monoclinic AsCuO4 in #15 by r²SCAN → cell volume per atom 13 Å³/atom
Mg2MnGa3 in Cmcm, (112) surface by r²SCAN (remark: on (112), N next to Mg and Mn, H to Ga and Mn) → r²SCAN co-adsorption energy of adjacent NH3 fragments -0.75 eV
Cu2ZnGeTe2S2 in C2 by r2SCAN+rVV10 → formation energy from the elements -0.3 eV per atom
In12Sb(PF6)11F6 in P-3m1 by r²SCAN → magnetic moment 0.0 μB/atom